DFT results

crystal  system  theory  remark  atoms-in-molecules (AIM) charge on O in the ground state [e]  final-state Bader charge of O, including the core-hole charge [e]
a-SiO2 with OH coverage of 4.1 nm⁻²  surface O atom (bonded to Si, and to C of the adsorbate; 2.3 Å below the adsorbate-free surface's top heavy atom) beside reacted C2H2 (inserted into a surface Si-O bond), surface coverage 0.69 nm⁻²  r²SCAN on r²SCAN+rVV10 geometries  one small patch, and a learned potential made the glass; the surface is metastable, as it has a lower form; other products may be lower  -1.42  -0.80